When Al on Si's site next to a vacancy of O in alpha-quartz SiO2 [P3221] (charge 0, spin 1/2, about C1 symmetry, nucleus: O with 2 Si at 1.61 to 1.63 Å, 1.61 Å from the atom with the most spin) is calculated with PBEsol on HSE06 geometries (remark: this charge is never the stable one), the a_iso(¹⁷O) is -65.4 MHz, the anisotropic ¹⁷O hyperfine coupling constant b (A∥ = a + 2b) is -5.96 MHz, the ¹⁷O quadrupolar coupling constant CQ is -5.46 MHz and the integrated spin magnetization in the atom's Voronoi volume is 0.044 electrons. We ran DD-PBE0 on HSE06 geometries on Fe on Ti's site in anatase TiO2 [I41/amd] (charge +1, spin 3/2, about D2d symmetry, nucleus: O with 3 Ti at 1.93 to 1.98 Å, 3.87 Å from the atom with the most spin, mean of 8 alike) (remark: a lower, rearranged state exists) and found that its a_iso(¹⁷O) is -0.23 MHz, its anisotropic ¹⁷O hyperfine coupling constant b (A∥ = a + 2b) is -0.32 MHz, its ¹⁷O quadrupolar coupling constant CQ is -1.16 MHz and its integrated spin magnetization in the atom's Voronoi volume is 0.004 electrons. When a vacancy of O next to a vacancy of O in cubic Y2O3 [Ia-3] (charge +1, spin 1/2, about C2 symmetry, nucleus: O with 4 Y at 2.25 to 2.36 Å, 4.72 Å from the atom with the most spin, mean of 2 alike) is calculated with r²SCAN on HSE06 geometries (remark: in a test radical the isotropic part was over 25% off the all-electron value), the a_iso(¹⁷O) is -5.30 MHz and the anisotropic ¹⁷O hyperfine coupling constant b (A∥ = a + 2b) is -1.37 MHz. When a nearest-neighbor V_Hf–H_i pair in hafnium silicate [#141] (charge 0, spin 1/2, about C1 symmetry, nucleus: O with 1 Si at 1.61 Å and 2 Hf at 2.13 to 2.27 Å, 2.73 Å from the atom with the most spin) is calculated with PBEsol on HSE06 geometries (remark: this charge is never the stable one), the a_iso(¹⁷O) is -0.58 MHz, the anisotropic ¹⁷O hyperfine coupling constant b (A∥ = a + 2b) is -6.74 MHz and the integrated spin magnetization in the atom's Voronoi volume is 0.040 electrons. When N_i in monoclinic hafnium oxide (charge 0, spin 1/2, about C1 symmetry, nucleus: O with 3 Hf at 2.04 to 2.16 Å, 2.5 Å from the atom with the most spin) is calculated with DD-PBE0 on HSE06 geometries, the a_iso(¹⁷O) is -14.6 MHz, the anisotropic ¹⁷O hyperfine coupling constant b (A∥ = a + 2b) is -9.14 MHz, the ¹⁷O quadrupolar coupling constant CQ is 0.90 MHz and the integrated spin magnetization in the atom's Voronoi volume is 0.052 electrons. We ran PBEsol on HSE06 geometries on a nearest-neighbor N_O–Si_In pair in bixbyite indium oxide [#206] (charge +3, spin 1/2, on the In site with 6 O at a mean 2.19 Å, about C1 symmetry, nucleus: O with 1 N at 1.36 Å and 2 In at 2.31 to 2.35 Å, 1.36 Å from the atom with the most spin) and found that its a_iso(¹⁷O) is -10.9 MHz, its anisotropic ¹⁷O hyperfine coupling constant b (A∥ = a + 2b) is -35.6 MHz, its ¹⁷O quadrupolar coupling constant CQ is -10.5 MHz and its integrated spin magnetization in the atom's Voronoi volume is 0.214 electrons. We ran r²SCAN on HSE06 geometries on O_i in sapphire (alumina) (charge -1, spin 1/2, about C2 symmetry, nucleus: O with 4 Al at 1.82 to 1.99 Å, 2.16 Å from the atom with the most spin, mean of 2 alike) (remark: this charge is never the stable one; in a test radical the isotropic part was over 25% off the all-electron value) and found that its a_iso(¹⁷O) is -30.7 MHz and its anisotropic ¹⁷O hyperfine coupling constant b (A∥ = a + 2b) is -7.81 MHz. When N_O in IGZO [#10] (Ga and Zn ordered in rows, charge +1, spin 1, on the O site with 2 Ga and 2 Zn at a mean 1.99 Å, about Cs symmetry, nucleus: O with 2 Ga at 1.88 to 1.94 Å and 1 Zn at 2.05 Å, 2.83 Å from the atom with the most spin, mean of 2 alike) is calculated with HSE06 (remark: this charge is never the stable one), the a_iso(¹⁷O) is -6.38 MHz, the anisotropic ¹⁷O hyperfine coupling constant b (A∥ = a + 2b) is -4.88 MHz, the integrated spin magnetization in the atom's Voronoi volume is 0.056 electrons, the s-orbital spin population in the atom's PAW sphere is 0.002 electrons and the p-orbital spin population in the atom's PAW sphere is 0.051 electrons. When N on O's site in HfZrO4 [Pc] (polar orthorhombic phase, Hf and Zr in alternate (001) planes, charge 0, spin 1/2, on the O site with 2 Hf and 1 Zr at a mean 2.11 Å, about C1 symmetry, nucleus: O with 2 Zr at 2.03 to 2.15 Å and 1 Hf at 2.13 Å, 2.82 Å from the atom with the most spin) is calculated with r²SCAN on HSE06 geometries (remark: this charge is never the stable one; in a test radical the isotropic part was over 25% off the all-electron value), the a_iso(¹⁷O) is -10.4 MHz and the anisotropic ¹⁷O hyperfine coupling constant b (A∥ = a + 2b) is -4.46 MHz. We ran DD-PBE0 on HSE06 geometries on Mn_Zn in wurtzite zinc oxide (charge +1, spin 2, about Cs symmetry, nucleus: O with 1 Mn at 1.94 Å and 3 Zn at 2.00 to 2.02 Å, 1.94 Å from the atom with the most spin) and found that its a_iso(¹⁷O) is -10.0 MHz, its anisotropic ¹⁷O hyperfine coupling constant b (A∥ = a + 2b) is 1.87 MHz, its ¹⁷O quadrupolar coupling constant CQ is -1.18 MHz and its integrated spin magnetization in the atom's Voronoi volume is 0.077 electrons. We ran r²SCAN on HSE06 geometries on Cu on Ga's site in beta-Ga2O3 [C2/m] (charge +1, spin 3/2, on the Ga site with 6 O at a mean 2.00 Å, about Cs symmetry, nucleus: O with 3 Ga at 1.88 to 2.10 Å and 1 Cu at 1.94 Å, 1.94 Å from the atom with the most spin) (remark: in a test radical the isotropic part was over 25% off the all-electron value) and found that its a_iso(¹⁷O) is -21.0 MHz and its anisotropic ¹⁷O hyperfine coupling constant b (A∥ = a + 2b) is -11.5 MHz. We ran PBEsol on HSE06 geometries on V_O in B1 magnesium oxide (charge +1, spin 1/2, about Oh symmetry, nucleus: O with 6 Mg at 2.08 to 2.14 Å, 2.08 Å from the atom with the most spin, mean of 12 alike) and found that its a_iso(¹⁷O) is -14.0 MHz, its anisotropic ¹⁷O hyperfine coupling constant b (A∥ = a + 2b) is -2.78 MHz, its ¹⁷O quadrupolar coupling constant CQ is -0.57 MHz and its integrated spin magnetization in the atom's Voronoi volume is 0.019 electrons.